According to r2SCAN+rVV10, a neutral Ge atom on In's site in clean InP(110) (1.47 nm² cell) has a mean Ge–host bond length with Ge in the top atomic layer of 2.37 Å, a mean Ge–host bond distance with Ge in the 2nd atomic layer of 2.37 Å, an avg. Ge-host bond length (Ge in atomic layer 3) of 2.40 Å, a mean length of the Ge atom's bonds to the host in the fourth atomic layer of 2.46 Å and an average Ge–host bond length for Ge in the sixth atomic layer of 2.46 Å.